Calculated properties

Mg6Sn2Si (Immm) by r2SCAN+SOC (remark: The undoped crystal's own electrons and holes change the coefficient by 10 μV/K or more up to 10¹⁸ per cm³ at 300 K, up to 10¹⁹ at 600 K and up to 10²⁰ at 900 K, and the second set's often at heavier doping and lower temperature too. Those values, of which some even have their sign reversed, hang on the gap, and on giving electrons and holes the same relaxation time. r2SCAN usually makes a gap too narrow. HSE06 gives these bands a gap of 0.26 eV) => undoped conductivity over relaxation time (a, 300 K) 0.071 ×10¹⁸ per Ω m s, undoped conductivity over relaxation time (a, 600 K) 1.5 ×10¹⁸ per Ω m s, undoped conductivity over relaxation time (a, 900 K) 5.9 ×10¹⁸ per Ω m s, undoped conductivity over relaxation time (b, 300 K) 0.027 ×10¹⁸ per Ω m s, undoped conductivity over relaxation time (b, 600 K) 0.89 ×10¹⁸ per Ω m s, undoped conductivity over relaxation time (b, 900 K) 4.0 ×10¹⁸ per Ω m s
Pd3Bi2S2 (C2/m) by r2SCAN+SOC (remark: The undoped crystal's own electrons and holes change the coefficient by 10 μV/K or more up to 10²¹ per cm³ at 300 K, up to 10²¹ at 600 K and up to 10²¹ at 900 K, and the second set's often at heavier doping and lower temperature too. Those values, of which some even have their sign reversed, hang on the overlap, and on giving electrons and holes the same relaxation time. r2SCAN can close a real gap. HSE06 gives these bands no gap) => undoped conductivity over relaxation time (300 K) 170 ×10¹⁸ per Ω m s, undoped conductivity over relaxation time (600 K) 160 ×10¹⁸ per Ω m s, undoped conductivity over relaxation time (900 K) 160 ×10¹⁸ per Ω m s
perovskite BaZrS3 (Pnma) by HSE06+SOC => undoped conductivity over relaxation time (a, 900 K) 0.00024 ×10¹⁸ per Ω m s, undoped conductivity over relaxation time (b, 900 K) 0.00034 ×10¹⁸ per Ω m s, undoped conductivity over relaxation time (c, 900 K) 0.00022 ×10¹⁸ per Ω m s
GeAsP (P21) by HSE06+SOC => undoped conductivity over relaxation time (900 K) 0.0018 ×10¹⁸ per Ω m s
AgVOF4 (P21/c) by r2SCAN+SOC (remark: The holes are so heavy that they may hop rather than move in bands, which the calculation assumes) => undoped conductivity over relaxation time (900 K) 0.00013 ×10¹⁸ per Ω m s
barium monosilicide (Cmcm) by r2SCAN+SOC (remark: The undoped crystal's own electrons and holes change the coefficient by 10 μV/K or more up to 10²⁰ per cm³ at 300 K, up to 10²⁰ at 600 K and up to 10²¹ at 900 K, and the second set's often at heavier doping and lower temperature too. Those values, of which some even have their sign reversed, hang on the overlap, and on giving electrons and holes the same relaxation time. r2SCAN can close a real gap. HSE06 gives these bands no gap) => undoped conductivity over relaxation time (c, 300 K) 120 ×10¹⁸ per Ω m s, undoped conductivity over relaxation time (c, 600 K) 130 ×10¹⁸ per Ω m s, undoped conductivity over relaxation time (c, 900 K) 140 ×10¹⁸ per Ω m s
AgInGeTe4 (I-4) by r2SCAN+SOC (remark: The undoped crystal's own electrons and holes change the coefficient by 10 μV/K or more up to 10¹⁸ per cm³ at 900 K, and the second set's often at heavier doping and lower temperature too. Those values hang on the gap, and on giving electrons and holes the same relaxation time. r2SCAN usually makes a gap too narrow. HSE06 gives these bands a gap of 1.10 eV) => undoped conductivity over relaxation time (600 K) 0.0034 ×10¹⁸ per Ω m s, undoped conductivity over relaxation time (900 K) 0.076 ×10¹⁸ per Ω m s
CuCoZrS4 (Imma) by r2SCAN+SOC (remark: The undoped crystal's own electrons and holes change the coefficient by 10 μV/K or more up to 10¹⁸ per cm³ at 300 K, up to 10²⁰ at 600 K and up to 10²⁰ at 900 K, and the second set's often at heavier doping and lower temperature too. Those values, of which some even have their sign reversed, hang on the gap, and on giving electrons and holes the same relaxation time. r2SCAN usually makes a gap too narrow) => undoped conductivity over relaxation time (c, 300 K) 0.010 ×10¹⁸ per Ω m s, undoped conductivity over relaxation time (c, 600 K) 0.55 ×10¹⁸ per Ω m s, undoped conductivity over relaxation time (c, 900 K) 2.5 ×10¹⁸ per Ω m s